Computed values

Compound  Symmetry  System  Functional  Remark  Result
P adatom on the Al-terminated (110) surface of Al3Ta  -  -  rev-vdW-DF2  -  shortest adsorbate-to-substrate P–Al bond distance 2.29 Å; shortest adsorbate-to-substrate P–Ta bond distance 2.76 Å
a-SiO2 (4.1 OH/nm²)  -  reaction O-H* + MoOF4 → O-MoOF3* + HF at a full inhibitor layer of bis(dimethylamino)dimethylsilane (bound by SiMe2(NMe2)2 + H* → SiC4H12N* + C2H7N; 2.1 per nm²), 1.45 nm² cell  r2SCAN+rVV10  one patch of a glass that a learned potential made; the slab has a lower form  length of the reacting H–F bond in the transition-state structure 1.42 Å; length of the reacting Mo–O bond in the transition-state structure 2.03 Å; d(O–H)_TS, shortest of 3 reacting pairs 1.05 Å; transition-state O···H separation, maximum of 3 reacting pairs 1.41 Å; length of the reacting Mo–F bond in the transition-state structure 2.08 Å
the reaction Rh(hfac)(CO)2* + O* → Rh(hfac)(CO)* + CO2* on Rh(111)  -  hfac: hexafluoroacetylacetonate  r2SCAN+rVV10//rev-vdW-DF2  this method puts whole depositions too far uphill; the slab's lower magnetic state isn't used  energy change of the surface reaction, each species adsorbed on its own 1.32 eV
bare (0001)-oriented cobalt surface  -  C atom (in C2H6Si; bonded to 3 H and Si; one of 2 alike) of reacted SiMe3Cl (split into C2H6Si (on Co), CH3 (on Co) and Cl (on Co)), coverage 1.19 per nm²  RPBE ΔSCF on r2SCAN+rVV10 geometries  not checked against measurements; other products may be lower  vacuum-referenced C 1s binding-energy shift (work function of the adsorbate-free surface added) vs. C bonded to 3 H and Si in gas-phase trimethylsilyl chloride -1.56 eV
gas-phase dissociation SiH3(hfac)⁺ (in loosely held pieces) → SiH3 + hfac⁺ (rearranged)  -  hfac: hexafluoroacetylacetonato  ωB97M-V//ωB97X-D3(BJ)  not checked against measurements  dissociation energy at 0 K 4.94 eV
the gas-phase reaction Al(allyl)Cl2 → AlCl2 + allyl  -  -  a collision-limit estimate on PBE0-D3(BJ)  not checked against measurements  log10 k_∞ (s⁻¹), upper bound, 200 °C -10.6; log10 k_∞ (s⁻¹), upper bound, 300 °C -5.5; log10 k_∞ (s⁻¹), upper bound, 400 °C -1.9
amorphous oxide with a metal composition of In:Ga:Zn = 4:2:3  -  Zn atom (bonded to 3 O; to 4 O without the defect; 2.37 Å from the defect) at an O vacancy holding one H (charge +1; as H on metal; the missing O was bonded to 1 In, 1 Ga and 1 Zn; nearest metals Ga at 1.8 Å, In at 2.1 Å, Zn at 2.4 Å, In at 3.2 Å and Zn at 3.3 Å)  r²SCAN  such values missed their lab check; a learned potential made the glass  nuclear quadrupole coupling constant C_Q of ⁶⁷Zn 53.1 MHz; EFG asymmetry parameter η 0.08
3C-SiC  F-43m  Mn on C's site, charge +2, 3 unpaired electrons, Mn relaxed off the site, like an interstitial beside a vacancy, no free-carrier scattering  HSE06 (partly with r2SCAN force constants) + T-matrix and Boltzmann transport  the same calculation in r2SCAN missed its lab check on dopants that give free carriers; the defect's scattering is probably a little low; leaves out scattering by the defect's spin or reorientation; may not be converged in the phonon mesh; from a small supercell, whose images affect the defect strongly  critical defect density n_c for a 10% loss of lattice thermal conductivity (LTC) at 300 K 1.8e+18 cm^-3; critical defect density n_c for a 50% loss of lattice thermal conductivity (LTC) at 300 K 3.2e+19 cm^-3
gas-phase dissociative ionization e⁻ + CF3CH=CHF → CF3 + CHF=CH⁺ (rearranged) + 2 e⁻  -  parent molecule: (E)-1,3,3,3-tetrafluoropropene  CCSD(T)//ωB97X-D3(BJ)  -  thermochemical threshold at 0 K 13.49 eV
amorphous oxide with a metal composition of In:Ga:Zn = 5:1:6  -  O atom (bonded to 3 In and 1 Ga; 3.44 Å from the defect) at interstitial H (charge +1; as a hydroxyl; nearest metals Zn at 2.2 Å, Zn at 2.3 Å, Zn at 2.4 Å, In at 2.8 Å and In at 2.9 Å)  HSE06 on r2SCAN geometries  such values missed their lab check; a learned potential made the glass  ¹⁷O quadrupole coupling constant (C_Q) 3.76 MHz
P + Pb system (two neutral atoms in free space)  -  lowest electronic state found, relative to the separate atoms  scalar-relativistic CCSD(T)  not checked against measurements; lacks spin-orbit coupling, which matters here  interatomic potential energy U(r) at r = 1.6 Å 10.12 eV; interatomic potential energy U(r) at r = 1.8 Å 2.376 eV; interatomic potential energy U(r) at r = 2 Å -0.911 eV; interatomic potential energy U(r) at r = 2.2 Å -2.046 eV
wurtzite Al0.67Sc0.33N:Ge with 12.5% cation-site substitution and 4.17% of cation sites vacant for charge compensation  -  stress-free, one quasi-random Al24Sc16Ge6N48 cell  r²SCAN  -  longitudinal sound velocity v_33^D 8.30 km s⁻¹
amorphous oxide with a metal composition of In:Ga:Zn = 3:1:1  -  O atom (of a hydroxyl; neighbours In at 2.13 Å (which has 6 O), In at 2.18 Å (6 O), In at 2.25 Å (6 O); H at 0.975 Å; 0.98 Å from the defect) at interstitial H (charge +1; as a hydroxyl; nearest metals In at 2.4 Å, In at 2.5 Å, In at 2.6 Å, Ga at 3.1 Å and In at 3.1 Å)  r²SCAN  not checked against measurements; a learned potential made the glass; without the cell's charged background, about 0.2 eV higher per unit of positive charge; with the core hole its sign may differ  ΔE_B(O 1s, initial state) with respect to the pristine-film O average 1.19 eV; initial-state ΔBE(O 1s) vs. the same atom without the defect 2.02 eV
non-crystalline ZrO2 layer over a non-crystalline Al2O3 underlayer  -  O atom (bonded to 4 Zr at 2.18 to 2.44 Å; 2.1 Å into the amorphous ZrO2 from the interface) in a stack  r2SCAN ΔSCF on HSE06 geometries  atoms' shifts narrowly missed their lab check; one small model of the interface  O 1s chemical shift from the average binding energy in the bulk-like region of the amorphous ZrO2 0.10 eV
wurtzite Al0.75Sc0.25N with Zn on 8.33% of the cation sites and Si on 8.33% of the cation sites  -  stress-free, one quasi-random Al28Sc12Si4Zn4N48 cell, lowest unconstrained path found for polarization reversal in 48 formula units  r2SCAN+rVV10  not checked against measurements  polarization reversal barrier 69.1 meV per formula unit
one Ru atom on free-standing graphene with a divacancy whose 4 rim atoms each carry one H  -  -  r2SCAN+rVV10  this method missed its lab check; a lower state that displaces an atom of the sheet isn't counted  binding strength at the deepest site, measured from the isolated atom (positive if bound) 3.32 eV; relative energy of the deepest site (zero: Ru atom in its bulk) 3.35 eV; energy relative to an adatom on the pristine sheet at its deepest site -1.89 eV
non-crystalline Al2O3 layer over a non-crystalline InGaZnO4 underlayer  -  Zn atom (bonded to 3 O at 1.89 to 2.07 Å and 1 F at 2.09 Å; bonded to the added F; 1.8 Å into the amorphous InGaZnO4 from the interface) at an O vacancy with added F (charge +1; 2.3 Å into the amorphous InGaZnO4 from the interface) in a stack  r2SCAN ΔSCF on HSE06 geometries  atoms' shifts narrowly missed their lab check; one small model of the interface  ΔBE (Zn 2p, same atom, with defect minus without) 0.62 eV
amorphous Si3N4 with 4.3 NH2 and 4.3 NH per nm²  -  reaction [C8H17O3P]H* + MoCl5 → [C8H17O3P]MoCl4* + HCl at a full inhibitor layer of octylphosphonic acid (bound by OctPO3H2 + NH2* → PC8H18O3* + NH3; 4.3 per nm²), less one molecule per cell,, 1.16 nm² cell, gas at 10 Pa  transition-state theory on optB88-vdW//r2SCAN+rVV10  not checked against measurements; a chelated product may be lower; an unconfirmed saddle; its edge-sharing tetrahedra may be unusually reactive; one patch of a glass that a learned potential made; the reference layer relaxed to a lower form; the separated products may be too high; the slab has a lower form; with estimated vibrations  log10 of the net turnover frequency in s⁻¹ at 250 °C, neglecting competing reactions -4.4; log10 of the net turnover frequency in s⁻¹ at 400 °C, neglecting competing reactions -3.6; log10 of the net turnover frequency in s⁻¹ at 550 °C, neglecting competing reactions -3.1
YVB4  No. 55  r2SCAN structure, axes c < a < b  LAK  -  resistivity–mean free path product for transport along a, constant-λ approximation 70.1 ×10⁻¹⁶ Ω m²; b-axis ρ₀λ figure of merit in the constant-mean-free-path approximation 40.1 ×10⁻¹⁶ Ω m²; (ρ₀λ)_c, constant mean free path 31.0 ×10⁻¹⁶ Ω m²; product of bulk resistivity and electron mean free path ρ_0λ (constant λ, conductivity averaged over directions) 42.0 ×10⁻¹⁶ Ω m²
aqueous oxidation of the Si-Si bond of SiH2(OH)-Si(GeH3)3 (a cluster model of SiGe) by HO2⁻  -  3 further explicit waters, etchant at 1 mol/L, multistep oxidation  LC-ωPBE-D3(BJ)/SMD//B3LYP-D4  this method missed its lab check  Gibbs free energy of the reactant complex relative to the separated reactants at 25 °C -9.8 kJ/mol; G_rel of the 1st TS (forming Si–O bond, 25 °C, zero at separated reactants) 25.7 kJ/mol; relative Gibbs energy of the intermediate adduct (25 °C, separated reactants taken as zero) 1.5 kJ/mol; Gibbs free energy of TS2 (Si–O formation, Si–Si and O–O cleavage, H transfer) relative to the separated reactants at 25 °C 35.3 kJ/mol; product-complex free energy at 25 °C, referenced to the free reactants -503.7 kJ/mol
As + Xe system (two neutral atoms in free space)  -  lowest electronic state found, classical scattering by the repulsive part of the potential, by centre-of-mass energy  scalar-relativistic LDA  not checked against measurements  momentum-transfer cross section at 100 eV 5.17 Å²; momentum-transfer cross section at 300 eV 3.16 Å²; momentum-transfer cross section at 1000 eV 1.74 Å²; momentum-transfer cross section at 3000 eV 0.908 Å²
Si2N2O  Cmc21  C on N's site next to interstitial H, charge 0, atom: Si with 1 O at 1.63 Å, 2 N at 1.72 to 1.73 Å and 1 C at 1.82 Å, 1.8 Å from the defect  PBEsol ΔSCF on r2SCAN geometries  such values missed their lab check; the frozen core may make Si's shifts 10 to 20% too large  ΔBE(Si 2p) vs. defect-free bulk -0.37 eV
HfO2/SiO2 on Si(001) (model 2)  -  O atom (bonded to 2 Si at 1.63 to 1.67 Å with an angle of 130°; 3.3 Å from the defect's centre; 1.1 Å into the amorphous SiO2 from the Si/SiO2 interface at the channel's lower face) at a Si dangling bond (backed by three Si) (charge 0; spin moment 1 μB; 0.6 Å into the Si from the Si/SiO2 interface at the channel's lower face) in a stack  HSE06 ΔSCF  atoms' shifts narrowly missed their lab check; one small model of the interface; the mean of any spin-split line  ΔBE (O 1s, same atom, with defect minus without) -0.01 eV
pristine (101) face of TiO2 in the anatase structure  -  ordered monolayer of the amine C12H27N (R-NH2 → RNH2*, R = dodecyl), 2.58 molecules per nm², 1 per cell  BEEF-vdW on rev-vdW-DF2 geometries  this kind of calculation missed its lab check; such changes were mostly too negative  vacuum level shift ΔE_vac on coating, excluding band bending -1.83 eV
Ru (0001), bare  -  reaction HfCp2Cl2 → Hf(C5H5)2Cl* + Cl* (HfCp2Cl2 = dichlorobis(cyclopentadienyl)hafnium) at a full inhibitor layer of (dimethylamino)trimethylsilane (bound by SiMe3(NMe2) → SiC5H14N* + ½ H2; 1.9 per nm²), 1.57 nm² cell, gas at 10 Pa  transition-state theory on optB88-vdW//r2SCAN+rVV10  not checked against measurements; an unconfirmed saddle; the inhibitors move aside, over an unknown barrier; with estimated vibrations  log10(k/s⁻¹) from the adsorbed state at 250 °C 4.9
reaction AlH3(N(CH3)3)* → AlH2(N(CH3)3)* + H* on Al-terminated θ-CuAl2(001) precovered with 1.1 dmap per nm²  -  1.83 nm² cell, dmap: 1-dimethylamino-2-propoxide  RPBE//rev-vdW-DF2  the surface itself rearranges  activation energy from the adsorbed reactant 0.59 eV; apparent activation barrier, referenced to the gas-phase reactant -0.22 eV
isolated ruthenium adatom on an unsupported 2H-WS2 monolayer  -  -  HSE06  such values missed their lab check  (+1/0) donor level above the valence band 0.93 eV; (+1/0) donor level below the conduction band 1.44 eV; vacuum-referenced (+1/0) charge transition level -5.19 eV; (0/−1) acceptor level above the valence band 2.16 eV; (0/−1) acceptor level below the conduction band 0.20 eV; vacuum-referenced (0/-1) charge transition level -3.95 eV
Ge + Kr system (two neutral atoms in free space)  -  lowest electronic state found  scalar-relativistic r2SCAN  -  E_HOMO at R = 0.6 Å -3.52 eV; E_HOMO at R = 0.7 Å -3.09 eV; E_HOMO at R = 0.8 Å -3.08 eV; E_HOMO at R = 0.9 Å -3.12 eV; E_HOMO at R = 1 Å -3.19 eV; E_HOMO at R = 1.1 Å -3.25 eV
the gas-phase reaction SiF4(py) → SiF4 + pyridine  -  py: pyridine  ωB97M-V//PBE0-D3(BJ)  not checked against measurements  BDE_298 40.7 kJ/mol; ΔG_rxn at 298 K and 1 bar -3 kJ/mol; ΔG_rxn at 500 K and 1 bar -35 kJ/mol; ΔG_rxn at 700 K and 1 bar -66 kJ/mol
a free-standing (001) film of 6 cation layers cut from monoclinic (P21/c) ZrO2  -  with 2 × (O added as a peroxide) on each face per 27 Å² cell  one-shot HSE06 on r2SCAN+rVV10 orbitals and geometries  not checked against measurements; the k-mesh can miss a band edge  E_vac − E_VBM averaged over both surfaces 8.50 eV; electron affinity referenced to the mean vacuum level of the two surfaces 4.01 eV; calculated E_g (counting any surface states) 4.49 eV
GaN:Sc (25 cat%), layered hexagonal structure with the layers fixed flat  -  clamped to the wurtzite phase's (0001) plane at -2% biaxial strain, one quasi-random Ga36Sc12N48 cell  r2SCAN+rVV10  -  Bader charge of Ga (average) 1.67 e; Bader charge of Sc (average) 1.88 e; Bader charge of N (average) -1.72 e
the first transition state in the aqueous cleavage of the Si-Si bond of Si(SiH3)(OH)2-SiH3 (a cluster model of silicon) by HO2⁻ (keeping its O-O bond)  -  3 further explicit waters, etchant at 1 mol/L, associative path; at this point: Si-O forms  ωB97M-V/SMD//B3LYP-D4  -  Si-Si WBO (bond to leaving group) 0.92; IAO net charge q(Si) of the central atom 1.10 e; net atomic charge of the leaving Si from IAO population analysis 0.31 e; Si-O WBO (bond being formed) 0.20